Crystal & System & Method & Substitution energy E$_{sub}$ [eV] \\
\hline
B2 AlRu & Li on the Al site, 1 in 16 & r²SCAN & 2.70 \\